- bare Cu(100), F atom (in F3S, which has no bond to the surface; bonded to S; one of 3 alike) of reacted SF6 (split into F3S (with no bond to the surface) and 3 × F (on Cu)), coverage 0.99 per nm²: r2SCAN on r2SCAN+rVV10 geometries (remark: other products may be lower) Bader charge on F in the ground state -0.66 e, difference between the highest and lowest initial-state F 1s shifts of like atoms 0.24 eV
- F-terminated amorphous Al₂O₃ (7.2 F nm⁻²), F atom (bonded to 2 Al of the surface; F-surface Al 1.75 to 1.78 Å) of reacted F2 (split into 2 × F (on Al)), coverage = 0.90/nm2: r2SCAN on r2SCAN+rVV10 geometries (remark: one small patch, and a learned potential made the glass; the surface is metastable, as it has a lower form; other products may be lower) Bader charge on F in the ground state -0.87 e, F Bader charge (core-hole state, incl. hole charge) -0.04 e, change in adsorbate Bader electron population from the ground state to the core-hole state (overestimates electron transfer) 0.17
- (2×2)-O/Ru(0001) (0.25 ML, hcp hollow), F atom (bonded to S; one of 2 alike) of intact adsorbed SF4, coverage = 0.99/nm2: r2SCAN on r2SCAN+rVV10 geometries (remark: at best metastable, as a reacted form is lower; a bond of the surface opens) Bader charge on F in the ground state -0.64 e, F Bader charge (core-hole state, incl. hole charge) 0.02 e, change in adsorbate Bader electron population from the ground state to the core-hole state (overestimates electron transfer) 0.71
- cubic Sc₂O₃, complex formed by a fluorine substitutional on oxygen and a fluorine substitutional on oxygen, charge 0, atom: F with 3 Sc at 2.06 to 2.21 Å, 1 F at 2.35 Å and 2 O at 2.39 to 2.62 Å, part of the defect: DFT-r2SCAN ground-state Bader charge of F -0.83 e